{"compound": "magnesium zinc oxide (MgZn2O3)", "space_group": "P3m1", "system": "on the lattice of CdZn2O3", "method": "optB86b-vdW", "m_h* (harmonic average over directions) [mₑ]": 0.753}